Calculated properties

Formula, Space group, Case, measured, Method, Result
LiNbO3-type ZnSnO3, R3c, "temperature: 300, mass of: Zn, mass: 24.3", -, "Boltzmann equation in r2SCAN, with Zn's mass set to 24.3", "share of κ_lat due to interband phonon tunnelling at 300 K (r2SCAN, Boltzmann equation, mass substitution on one element) 4.29 %; four-phonon scattering fraction for heat-carrying modes at 300 K from the Boltzmann transport equation with r2SCAN and an altered atomic mass for one element 10.6 %; phonon mean free path at 50% cumulative lattice thermal conductivity at 300 K (BTE, r2SCAN, one element's mass changed) 56.5 nm; lattice thermal conductivity along the a axis at 300 K from the Boltzmann transport equation in r2SCAN with the atomic mass of one element changed 9.27 W m⁻¹ K⁻¹; κ_L along b at 300 K (r2SCAN, phonon BTE, modified mass for one element) 9.27 W m⁻¹ K⁻¹; lattice thermal conductivity along the c axis at 300 K (BTE, r2SCAN, one element's mass modified) 10.46 W m⁻¹ K⁻¹"
Ra4Hf3TiO12, P4/mmm, -, -, "G0W0 from r2SCAN, with spin-orbit coupling where it matters, averaged at 300 K, over all directions", G₀W₀ mean hole effective mass m_h* 2.06 m₀
V2MoRu, F-43m, -, -, DFT (r2SCAN), bulk modulus K 225 GPa
MgSnBi2, I-42d, -, -, r2SCAN+rVV10, bulk modulus K 36 GPa
orthorhombic LISe, -, -, "band gap 2.86 eV (orthorhombic, direct)", an optimally tuned hybrid with spin-orbit coupling, computed band gap 3.12 eV
Sr2Hf7O16, R-3, -, -, r2SCAN0, static dielectric constant 16.2
PbSb2Te4, R-3m, "temperature: 600, bands: hse06, carriers: holes, doping: 19", -, "AMSET without the carriers' screening of phonons (r2SCAN's bands fitted to HSE06's, with spin-orbit coupling)", ratio of POP to total scattering rate for holes in the pristine crystal at T = 600 K 86 %; Fröhlich scattering rate for holes in the pristine material at 600 K 75.2 per ps; Seebeck coefficient calculated with AMSET at 600 K and a hole concentration of 10¹⁹ cm⁻³ 250 uV/K
Co3Ni, P6_3/mmc, (30-31) facet, -, DFT (r2SCAN), surface energy 2.60 J/m2
LiGdMo2O8, P2/c, (100) surface, -, r2SCAN+U, surface energy 0.30 J/m2
hexavanadium tridecaoxide, Fmmm, -, "V6O13 (monoclinic, C2/m): density 3.9 g/cm³", DFT (r2SCAN), ρ 3.97 g cm⁻³; formation energy ΔE_cp relative to the most competing phases 11 meV atom⁻¹; cohesive energy 6.00 eV/atom; N(E_F) 0.28 per eV per atom
CaCeV2O8, I-4m2, -, -, r2SCAN+rVV10, ρ 4.18 g cm⁻³; formation energy ΔE_cp relative to the most competing phases -40 meV atom⁻¹; cohesive energy 6.39 eV/atom
Ca2AgGa7, P-4m2, (111) surface, -, DFT (r2SCAN), vacuum work function 3.95 eV